a single Mn adatom on Ir(111) under 3% of biaxial tension by transition-state theory on PBEsol with r2SCAN+rVV10's prefactor (remark: not checked against measurements) -> adatom hop rate per path along the easy diffusion direction at 25 °C 7e+07 s⁻¹, adatom hop rate per path along the easy diffusion direction at 100 °C 5.8e+08 s⁻¹, adatom hop rate per path along the easy diffusion direction at 250 °C 6.5e+09 s⁻¹, adatom hop rate per path along the easy diffusion direction at 400 °C 2.5e+10 s⁻¹